Simulation summary

According to SevenNet-0 (machine-learned potential), Sc4Sb2AsP (space group P-3m1) has a lowest optical phonon frequency at Γ (imaginary shown as negative) of 56.12 1/cm.
According to DFT-PBEsol, Al1 Cr4 W1 (space group No. 216) has a lowest optical phonon frequency at Γ (imaginary shown as negative) of 180.3 1/cm.
At the SevenNet-l3i5 (machine-learned potential) level, Fe2 O4 Sr1 (space group No. 74) shows a lowest optical phonon frequency at Γ (imaginary shown as negative) of -66.42 1/cm.
According to MACE-MPA-0+D3(BJ) (machine-learned potential), Al1 Ge2 O7 Sc1 (space group No. 5) has a lowest optical phonon frequency at Γ (imaginary shown as negative) of 43.68 1/cm.
According to r2SCAN+D3(BJ), C₄H₁₂Br₄CuN₂ (space group No. 15) (at 9 GPa) has a lowest optical phonon frequency at Γ (imaginary shown as negative) of 44.56 1/cm.
According to SevenNet-l3i5+D3(BJ) (machine-learned potential), H1 Na1 Te1 (space group No. 129) has a lowest optical phonon frequency at Γ (imaginary shown as negative) of -182.7 1/cm.
At the MACE-MPA-0 (machine-learned potential) level, Mn4OsGe (space group Cmmm) shows a lowest optical phonon frequency at Γ (imaginary shown as negative) of 81.60 1/cm.
According to vdW-DF-C09, Ba2Sr2SiGe (space group P-4m2) has a lowest optical phonon frequency at Γ (imaginary shown as negative) of 15.91 1/cm.